Calculated properties

According to PBEsol ΔSCF on r²SCAN+rVV10 geometries, a surface Mo atom (bonded to 2 H and 10 Mo, and to P of the adsorbate; 0.1 Å above the adsorbate-free surface's top heavy atom) beside intact adsorbed PH3 on bare Mo(110) (coverage 0.89 per nm²) (remark: its lab check passed, but had no case like this; at best metastable, as a reacted form is lower) has a binding energy of the Mo 3d5/2 photoemission line (zero at the Fermi level, calibrated using one measured line) of 227.70 eV and a binding energy offset of the molybdenum 3d5/2 photoemission peak from the substrate's own peak of -0.19 eV.